| Crystal | Symmetry | Case | Method | Remark | Result |
|---|---|---|---|---|---|
| Cl substituting for Al at the Σ5 (310)[001] symmetric tilt grain boundary in CsCl-type NiAl | - | most stable site, one solute atom per 0.78 nm² | r2SCAN | - | d_min(Cl-Ni) at the Cl solute 2.20 Å; d_min(Cl-Al) at the Cl solute 2.31 Å; Voronoi volume of the Cl solute 14.9 Å³ |
| WOBr2* → WBr2* + O* on W(110) | - | - | r²SCAN+rVV10//rev-vdW-DF2 | this method puts whole depositions too far uphill | reaction energy for separately adsorbed reactants and products -0.96 eV |
| substitutional Rh on the Pd site in a freestanding pentagonal PdSe2 monolayer | - | - | rev-vdW-DF2 | a lower bound, as the guest's own compounds aren't counted; not checked against measurements | formation energy of the neutral defect under Se-rich conditions, with μ_Rh referenced to fcc Rh 0.49 eV; formation energy of the neutral defect under Pd-rich conditions, with μ_Rh referenced to fcc Rh 0.87 eV |
| tetragonal P42/nmc phase of ZrO2 with 3.12% of the O sublattice left vacant without charge compensation | - | clamped to the polar phase's (001) plane at -2% biaxial strain, in its own lowest orientation, Zr32O62 cell | r²SCAN+rVV10 | not checked against measurements | average high-frequency dielectric constant ε∞ 5.60 |
| alpha-quartz SiO2 | P3_221 | pair made of interstitial lithium and a silicon vacancy, charge -2, spin 1/2, about C1 symmetry, nucleus: Si with 4 O at 1.59 to 1.65 Å, 3.59 Å from the atom with the most spin | r²SCAN on HSE06 geometries | HSE06, which gave the structure, may spread the hole too far | spin-up minus spin-down electron count in the atom's Voronoi cell 0.010 electrons |
| AlBr⁺ formation from gas-phase AlHBr (e⁻ + AlHBr → AlBr⁺ + H + 2e⁻) | - | - | r²SCAN-D4//ωB97X-D3(BJ) | not checked against measurements | 0 K thermochemical threshold energy 10.56 eV |
| aqueous-phase Si–O bond scission in the SiO2 cluster model Si(OSiH3)3-OH by HF in the presence of HCl | - | 3 further explicit waters, etchant at 1 mol/L, its parts already together, associative path | ωB97M-V/SMD//B3LYP-D4 | this method missed its lab check; in ωB97M-V/SMD it lies below a neighboring minimum, so is no barrier from that side | G(TS2) − G(separated reactants) for H transfer at 25 °C 42.4 kJ mol⁻¹; G(TS3, H transfer) − G(isolated reactants) at 25 °C 38.5 kJ mol⁻¹; G_rel of the 4th TS (H transfer, 25 °C, zero at separated reactants) 39.4 kJ mol⁻¹ |
| rutile TiO2 | P4_2/mnm | substitutional gallium on the titanium site, charge +1, spin 1, about Cs symmetry, nucleus: O with 3 Ti at 1.92 to 2.02 Å, 2.75 Å from the atom with the most spin, mean of 4 alike | HSE06 | - | site-projected net spin of p character (PAW sphere) 0.018 electrons |
| 3C-SiC | F-43m | substitutional silver on the silicon site, neutral, 3 unpaired electrons | PBEsol (partly with r²SCAN force constants) + T-matrix and Boltzmann transport | the same calculation in r2SCAN missed its lab check; leaves out scattering by the defect's spin or reorientation; may not be converged in the phonon mesh; from a small supercell, whose images affect the defect strongly | lattice thermal conductivity at 300 K for a defect concentration of 1 × 10¹⁷ cm⁻³ 478 W/(m·K); κph (T = 300 K, n_def = 1 × 10¹⁸ cm⁻³) 453 W/(m·K); κph (T = 300 K, n_def = 1 × 10¹⁹ cm⁻³) 366 W/(m·K); lattice thermal conductivity κL (300 K, 1e20 defects/cm³) 188 W/(m·K) |
| Li-Si co-doped wurtzite GaN with 8.33% Li and 16.7% Si on the cation sites | - | stress-free, one quasi-random Ga36Si8Li4N48 cell | LDA | the same calculation in HSE06 missed its lab check | calculated bandgap (counting any defect levels) 1.3 eV |
| vitreous MgSiO3 | - | reaction Si-O + H2O → Si-OH + H-O of one molecule with one Si-O bond, at one 1.62 Å bond picked as typical, with the attacked Si bonded to 4 O, and the leaving O to 2 Si at an angle of 122° to the bond | PBE0-D3(BJ) on r²SCAN+rVV10 geometries | a learned potential made the glass | calculated band gap Eg at Γ of the pristine host (no molecule present) 6.20 eV; calculated Γ–Γ gap of the periodic cell at the reactant-complex geometry 6.20 eV |
| the aqueous equilibrium [Ge(OH)5]⁻ + C3H4O4 ⇌ [Ge(C3H2O4)(OH)3(H2O)]⁻ + H2O | - | ligand, in any protonation state: malonate | PBE0-D3(BJ)/SMD//B3LYP-D4 with no outer waters | not checked against measurements, and ωB97M-V/SMD's mean absolute error on binding constants is 8.1 log units | log K at 25 °C 5.5 |
| CCHCHCHC* → CCHCCHC* + H* on Ru(0001) | - | - | optB88-vdW//rev-vdW-DF2 | the same calculation in rev-vdW-DF2 missed its lab check | reaction barrier measured from the adsorbed reactant 1.29 eV |
| Nb-segregated Mo(110)/TiN(001) coincidence interface | - | one solute atom per 0.84 nm², matched at 12:10 surface cells, rotated by 26.2°, TiN strained by -1.9% and -4.1% | r2SCAN | not checked against measurements; an idealized interface, with no sites tried inside the TiN; may not be fully relaxed; the fracture surfaces are metastable | ΔE_seg^s, bulk Mo substitutional site → Mo fracture surface (negative if segregation is favored) -0.24 eV |
| Ca-Hf co-doped wurtzite AlN with 8.33% Ca and 8.33% Hf on the cation sites | - | stress-free, one quasi-random Al40Ca4Hf4N48 cell | r²SCAN+rVV10 | - | mass density ρ 4.055 g/cm3; effective polar-mode frequency perpendicular to the c-axis 618 1/cm; ω_eff,∥ of the polar phonons (∥ c) 541 1/cm |
| adsorbed Si2H6 + adsorbed Br → adsorbed SiH3SiH2 + adsorbed HBr on Si-terminated NbSi2(10-12) | - | - | rev-vdW-DF2 | - | dTS(Si-H), breaking bond 2.34 Å; H···Br distance in the TS geometry (bond making) 1.75 Å; absolute value of the transition-state imaginary frequency, frozen slab 698 1/cm; Bader charge on the adsorbate in the transition state (net) -0.70 e; change in forward activation energy on including zero-point energy -0.09 eV |